MN12-L predicts that Ba₃La₄O₉ in #155 has a computed smallest direct gap of 2.421 eV. rev-vdW-DF2 gives WCo₂ in #71 (remark: doubtful: it includes the strain energy of another functional's geometry) a formation energy of 0.0 eV/atom. r2SCAN predicts that ordered Cs₀.₅Rb₁.₅CuO₂ in #38 has a formation energy of -1.1 eV/atom. PET-OMat-S (machine-learned potential) predicts that ordered Sn₀.₂₅Si₀.₇₅ in #187 (+0.5% [0001] uniaxial strain) has an energy relative to the unstrained cell of 0.228 meV/atom and a uniaxial stress, positive in tension of 0.639 GPa.